First-principles data

formula  space group  functional  remark  mixing energy relative to Al2AsSb and Al2PSb in the I-42d structure [meV/atom]
Al4AsPSb2  C2  vdW-DF3-opt2  doubtful: it includes the strain energy of another functional's geometry  1.151
Al8AsP3Sb4  C2  vdW-DF3-opt2  doubtful: it includes the strain energy of another functional's geometry  1.454